Simulation summary

Calculations on Cu on B's site in h-BN (P63/mmc) with DD-RSH-CAM yield a nearest-neighbour distance d_NN of Cu (neighbour: N), charge -2 of 1.93 angstrom and a Cu off-site displacement, q = -2 of 1.28 angstrom.